DFT results

HfCp2Cl2 adsorbed on amorphous SiO2 with 2.1 OSiMe3 and 2.1 OH per nm², molecularly adsorbed at 0.69 per nm²; r2SCAN+rVV10 (remark: one small patch, and a learned potential made the glass; the surface is metastable, as it has a lower form); net Bader charge of the adsorbate 0.03 e; vacuum level shift upon adsorption -0.04 eV
HCOOH on Mo(110) with 2.7 preadsorbed CH2CHCH2 per nm², periodic surface cell of 1.12 square nanometres; rev-vdW-DF2; net Bader charge of the adsorbate -1.05 e; work function shift upon adsorption -0.18 eV; top harmonic vibrational frequency of the adsorbed species 3499 1/cm